First-principles data

crystal, space group, method, V/N [Å³/atom]
TiTaPt2, P4/mmm, r²SCAN, 16